compound, symmetry, system, method, ΔEf(q = +1) with the Fermi energy at the VBM [eV], ΔEf(q = 0) with the Fermi energy at the VBM [eV], ΔEf(q = -1) with the Fermi energy at the VBM [eV]
orthorhombic LiZn(CO3)(OH), "Pmn2_1, No. 31", "Zn-on-Li antisite, at the defect's most favorable μ limit", r2SCAN with HSE06 band edges, -2.16, 2.94, 7.32